Within optB88-vdW//rev-vdW-DF2, the reaction SiF3N(CH3)2* → N(CH3)2* + SiF3* on Si-terminated Mo3Si(110) (remark: not checked against measurements) is found to have a reaction energy at infinite separation of the adsorbed species of -0.42 eV.
Within r2SCAN+rVV10, the reaction O-Hf(OEt)3* → O-Hf(OH)(OEt)2* + CH2=CH2 (alkene elimination; following O-H* + Hf(OEt)4 → O-Hf(OEt)3* + EtOH; the grafted Hf is bonded to one O and one OH of the surface) on SiO$_2$(101) surface (α-cristobalite) bearing 4.9 OH/nm² as single silanols (1.63 nm² surface cell) is found to have a zero-point correction to the activation barrier (from an intermediate) of -0.22 eV and a ΔE$_{ZPE}$ of the reaction, with the products at infinite separation of -0.16 eV.